defect complex of an oxygen vacancy and an added hydrogen atom near the a-HfO₂/a-Al₂O₃ heterointerface, 5.5 Å into the amorphous HfO2 from interface 1 by hybrid DFT (HSE06) (remark: one site in one model; a metastable level; the passivant doesn't stay bonded at the defect; includes a wider rearrangement of the stack; an unsure charge correction; its depth differs with its charge; this method missed its lab check) => thermodynamic charge-state transition energy (+3/+2) measured from the valence band top of amorphous HfO₂ 4.42 eV
complex of one oxygen vacancy and 2 hydrogen atoms near the a-HfO₂/a-SiO₂ interface, 5.5 Å into the amorphous HfO2 from interface 1 by TASK (remark: one site in one model; a metastable level in HSE06; the same calculation in HSE06 missed its lab check) => thermodynamic charge-state transition energy (+2/+1) measured from the valence band top of amorphous HfO₂ 4.51 eV, thermodynamic charge-state transition energy (+1/0) measured from the valence band top of amorphous HfO₂ 1.95 eV